LaYSbO4I [I4/mmm, No. 139]; hybrid DFT (HSE06); density 6.123 g/cm³; mean distance to the nearest neighbour 2.359 Å; lattice constant a 5.552 Å; lattice constant c 19.02 Å; mean distance from Y to its 4 nearest neighbours 2.243 Å; mean distance from Sb to its 4 nearest neighbours 2.117 Å
Hf3PdNiCuAl3 [P-6, No. 174]; DFT (r2SCAN); density 9.583 g/cm³; mean distance to the nearest neighbour 2.583 Å; lattice constant a 6.589 Å; lattice constant c 3.895 Å; mean distance from Hf to its 11 nearest neighbours 2.917 Å
InGa4ScN6 [Pmm2, No. 25]; hybrid DFT (HSE06); density 5.791 g/cm³; mean distance to the nearest neighbour 1.974 Å; lattice constant a 3.272 Å; lattice constant b 9.863 Å; lattice constant c 4.644 Å; mean distance from Ga to its 4 nearest neighbours 1.962 Å
ZrScPd16 [C2/m, No. 12]; DFT (r2SCAN); density 11.06 g/cm³; mean distance to the nearest neighbour 2.783 Å; lattice constant a 9.251 Å; lattice constant b 8.370 Å; lattice constant c 7.880 Å; β of the conventional cell 115.2 °
Ni5Co3Cu3 [Cm]; DFT-PBEsol; density 9.387 g/cm³; mean distance to the nearest neighbour 2.444 Å; lattice constant a 12.63 Å; lattice constant b 3.477 Å; lattice constant c 5.503 Å; β of the conventional cell 104.7 °
Mg3SnSTeSe2 [Cm, No. 8]; hybrid DFT (HSE06); density 4.590 g/cm³; mean distance to the nearest neighbour 2.704 Å; lattice constant a 13.20 Å; lattice constant b 3.989 Å; lattice constant c 7.108 Å; β of the conventional cell 100.2 °
Ta12RhAuSb2 [Pmm2]; DFT (r2SCAN); density 15.79 g/cm³; mean distance to the nearest neighbour 2.663 Å; lattice constant a 5.226 Å; lattice constant b 5.228 Å; lattice constant c 10.45 Å; mean distance from Rh to its 12 nearest neighbours 2.897 Å
LaPd4AlIn [I-4m2, No. 119]; DFT (r2SCAN); density 9.135 g/cm³; mean distance to the nearest neighbour 2.775 Å; lattice constant a 6.786 Å; lattice constant c 5.577 Å; mean distance from In to its 10 nearest neighbours 2.807 Å; mean distance from Al to its 10 nearest neighbours 2.807 Å
Nb3S [Pm-3n]; DFT (r2SCAN); density 8.011 g/cm³; mean distance to the nearest neighbour 2.600 Å; lattice constant a 5.051 Å; mean distance from S to its 12 nearest neighbours 2.823 Å
PdTl6 [P4/mmm, No. 123]; DFT (r2SCAN); density 11.32 g/cm³; mean distance to the nearest neighbour 3.035 Å; mean distance from Pd to its 8 nearest neighbours 2.905 Å
Ba2Sn3PbTe6 [Cm, No. 8]; DFT (r2SCAN); density 6.049 g/cm³; mean distance to the nearest neighbour 3.257 Å; lattice constant a 24.53 Å; lattice constant b 4.685 Å; lattice constant c 8.120 Å; β of the conventional cell 109.3 °
Y4HfZr2O12 [P-1]; DFT (r2SCAN); density 6.022 g/cm³; mean distance to the nearest neighbour 2.114 Å; lattice constant a 6.317 Å; lattice constant b 6.358 Å; lattice constant c 6.526 Å; mean distance from Zr to its 6 nearest neighbours 2.126 Å
Hf5W [Cmmm, No. 65]; DFT (r2SCAN); density 14.09 g/cm³; mean distance to the nearest neighbour 2.878 Å; lattice constant a 4.901 Å; lattice constant b 15.31 Å; lattice constant c 3.380 Å; mean distance from Hf to its 12 nearest neighbours 3.154 Å
Ca4Ir2PdPtN4 [Fmmm]; DFT (r2SCAN); density 7.435 g/cm³; mean distance to the nearest neighbour 2.110 Å; lattice constant a 7.428 Å; lattice constant b 7.621 Å; lattice constant c 14.24 Å; mean distance from Pt to its 2 nearest neighbours 1.897 Å
Mg2ZnCdS3Se [P4/mmm, No. 123]; DFT-PBEsol; density 4.516 g/cm³; mean distance to the nearest neighbour 2.641 Å; lattice constant a 5.281 Å; lattice constant c 5.294 Å; mean distance from Cd to its 6 nearest neighbours 2.643 Å; mean distance from Zn to its 6 nearest neighbours 2.643 Å
HfTiNi2SiGe [Cm, No. 8]; hybrid DFT (HSE06); density 8.102 g/cm³; mean distance to the nearest neighbour 2.402 Å; lattice constant a 13.32 Å; lattice constant b 4.005 Å; lattice constant c 6.937 Å; β of the conventional cell 99.99 °
Mn3Ir2Se8 [C2/m]; DFT (r2SCAN) (remark: not the ground state); density 6.845 g/cm³; mean distance to the nearest neighbour 2.511 Å; lattice constant a 12.64 Å; lattice constant b 7.351 Å; lattice constant c 6.533 Å; β of the conventional cell 109.2 °
NbSn2Se2S4 [C2/m, No. 12]; r²SCAN+D3(BJ); density 4.857 g/cm³; mean distance to the nearest neighbour 2.541 Å; lattice constant a 13.62 Å; lattice constant b 3.597 Å; lattice constant c 8.848 Å; β of the conventional cell 103.4 °
Li4Ba4BiSb3 [I4mm]; hybrid DFT (HSE06); density 5.091 g/cm³; mean distance to the nearest neighbour 3.107 Å; lattice constant a 7.021 Å; lattice constant c 15.24 Å; mean distance from Bi to its 4 nearest neighbours 2.983 Å; mean distance from Sb to its 4 nearest neighbours 2.938 Å
Cr4AgZnTe4Se4 [Imm2, No. 44]; DFT (r2SCAN); density 5.993 g/cm³; mean distance to the nearest neighbour 2.563 Å; lattice constant a 7.719 Å; lattice constant b 7.793 Å; lattice constant c 11.12 Å; mean distance from Te to its 4 nearest neighbours 2.713 Å
Ti6NiAg3Al2 [I4mm, No. 107]; DFT (r2SCAN); density 6.274 g/cm³; mean distance to the nearest neighbour 2.738 Å; lattice constant a 3.992 Å; lattice constant c 24.03 Å; mean distance from Ni to its 13 nearest neighbours 2.868 Å; mean distance from Ag to its 13 nearest neighbours 2.933 Å
LiMg2InSe4 [Ama2, No. 40]; DFT (r2SCAN); density 3.854 g/cm³; mean distance to the nearest neighbour 2.534 Å; lattice constant a 8.381 Å; lattice constant b 8.381 Å; lattice constant c 11.93 Å; mean distance from Li to its 4 nearest neighbours 2.545 Å
Pt4Cu2InGa [I4/mmm, No. 139]; DFT (r2SCAN); density 15.35 g/cm³; mean distance to the nearest neighbour 2.720 Å; lattice constant a 5.665 Å; lattice constant c 7.363 Å; mean distance from Ga to its 12 nearest neighbours 2.758 Å; mean distance from In to its 12 nearest neighbours 2.758 Å
Y2Au2SiGe [Cm, No. 8]; DFT (r2SCAN); density 8.965 g/cm³; mean distance to the nearest neighbour 2.678 Å; lattice constant a 17.01 Å; lattice constant b 4.339 Å; lattice constant c 7.530 Å; β of the conventional cell 116.3 °
ZrTi3Fe4H4 [Fmm2, No. 42]; DFT (r2SCAN) (remark: doubtful: the cells may be in different spin or electronic states, so their differences needn't come from the stated change); density 6.562 g/cm³
ZrTiFe2H2 [C2/m, No. 12]; DFT (r2SCAN) (remark: doubtful: the cells may be in different spin or electronic states, so their differences needn't come from the stated change); density 6.829 g/cm³
Mg2SeCl2 [P-3m1, No. 164]; r²SCAN+D3(BJ); density 3.093 g/cm³; mean distance to the nearest neighbour 2.554 Å; mean distance from Se to its 6 nearest neighbours 2.683 Å
Ti6Fe4AlIn [I4/mmm, No. 139]; DFT (r2SCAN); density 6.252 g/cm³; mean distance to the nearest neighbour 2.594 Å; lattice constant a 4.098 Å; lattice constant c 20.63 Å; mean distance from Al to its 12 nearest neighbours 2.957 Å; mean distance from In to its 12 nearest neighbours 2.957 Å
Sr4Ru2CoNiSi4 [I-42m, No. 121]; DFT (r2SCAN); density 4.485 g/cm³; mean distance to the nearest neighbour 2.603 Å; lattice constant a 5.706 Å; lattice constant c 17.80 Å; mean distance from Co to its 4 nearest neighbours 2.282 Å; mean distance from Ni to its 4 nearest neighbours 2.364 Å
Ru5Co4Ni [P4/m, No. 83]; DFT-PBEsol; density 11.27 g/cm³; mean distance to the nearest neighbour 2.536 Å; lattice constant a 5.734 Å; lattice constant c 3.584 Å; mean distance from Ru to its 8 nearest neighbours 2.548 Å
Ga2Al6As6BiSb [Cm, No. 8]; DFT (r2SCAN); density 4.546 g/cm³; mean distance to the nearest neighbour 2.490 Å; lattice constant a 28.04 Å; lattice constant b 4.103 Å; lattice constant c 7.101 Å; β of the conventional cell 104.7 °
Hf3ZrPt4Al2Bi2 [C2, No. 5]; DFT (r2SCAN); density 12.30 g/cm³; mean distance to the nearest neighbour 2.664 Å; lattice constant a 8.957 Å; lattice constant b 12.64 Å; lattice constant c 6.330 Å; β of the conventional cell 134.9 °